SrGa<sub>4</sub>S<sub>7</sub> (Pmn2<sub>1</sub>) by r²SCAN => distance to the next valence band 0.00 eV